Simulation summary

The band of the Si-O stretch of OH bonded to Si (mixed with the bend of OH bonded to Si; motion of the slab's own bonds; the lower in wavenumber of 2 such; 3 modes per cell) at the reacting site before the step O-SiMe3* + [AlMe2(OiPr)]2 → O-Al2Me3(OiPr)2* + SiMe4 (earlier: SiMe3(NMe2) binds at O-H and loses NMe2 as HNMe2) on α-cristobalite SiO2(101) with 4.9 single silanols per nm² (1.6 nm² cell) was studied in DFT-PBEsol (remark: such values missed their lab check in r2SCAN+rVV10), where its harmonic wavenumber (intensity-weighted mean) equals 897 cm-1.